Simulation summary

amorphous SiO2 with 4.1×10¹⁴ OH/cm², reaction PH3 → PH2* + H* (with the H going to the surface's O, opening one of the surface's Si-O bonds), lateral cell area 1.45 nm², under 10 Pa of gas
functional: transition-state theory on HSE06-D3(BJ)//r2SCAN+rVV10
remark: r2SCAN+rVV10 missed its lab check on sticking probabilities; one patch of a glass that a learned potential made; the slab has a lower form
Arrhenius activation energy of the reaction from the adsorbed state at 250 °C: 2.33 eV
common logarithm of the forward reaction rate coefficient (per second, from the adsorbed state) at 250 °C: -10.6
log k_b (base 10, backward reaction, s⁻¹) at 250 °C: 1.6
log₁₀ of the forward reaction rate per surface site (s⁻¹) at 250 °C, back reaction ignored: -16.5